Computed values

According to DFT (r2SCAN), hexagonal Ir2Sn3 (space group P6_3/mmc, #194) has a D(E_F) of 0.32 per eV per atom.

According to DFT (r2SCAN), tetragonal NaLi2TcO4 (space group I-42m, #121) has a m* of holes parallel to the (001) plane of 10 mₑ and a m*_h,∥c of 5.2 mₑ.

At the DFT (r2SCAN) level, Cu2Ag2Zn3 (space group C2/m) (remark: metallic, and in good metals electrons carry most of the heat) shows a ratio of bulk modulus to shear modulus of 3.92, a longitudinal speed of sound of 4.18 km/s, a sound velocity v_T (shear mode) of 1.82 km/s, an average sound speed v_avg of 2.06 km/s, a Debye temperature (Θ_D) of 254 K and a minimum phonon thermal conductivity of 0.75 W/mK.

According to hybrid DFT (HSE06), monoclinic LiPu(HF2)2F2 (space group P2_1/c, #14) has a calculated band-gap energy of 3.8 eV.

According to DFT (r2SCAN), Y2Ni3AuSn4 (space group P-4m2) has an average atomic basin volume of yttrium from Bader analysis of 17.0 Å³, an average atomic basin volume of nickel from Bader analysis of 16.9 Å³, an average atomic basin volume of gold from Bader analysis of 24.3 Å³ and an average atomic basin volume of tin from Bader analysis of 22.7 Å³.

At the DFT (r2SCAN) level, tetragonal PtCu2Au (space group P4/mmm, #123) shows a shortest Pt–Cu distance of 2.62 angstrom and a shortest Cu–Au distance of 2.70 angstrom.

At the r²SCAN+rVV10 level, monoclinic NaH2PO2 (space group C2/m, #12) shows an in-plane electron effective mass of 1.1 mₑ, an electron effective mass m_n* (density of states) of 1.9 mₑ, a N_c at room temperature of 6.3e+19 per cm³, a CB1–CB2 separation of 0.51 eV, an effective mass of holes of 7.0 mₑ and an effective mass of holes within the layers of 8.2 mₑ.

At the DFT (r2SCAN) level, monoclinic Na5ReO6 (space group C2/m, #12) shows an electron effective mass m_n* (density of states) of 3.5 mₑ, a N_c at room temperature of 1.7e+20 per cm³, a CB1–CB2 separation of 0.14 eV, an effective mass of holes of 16 mₑ, a m_dh* of 27 mₑ and an effective density of states for holes at room temperature of 3.6e+21 per cm³.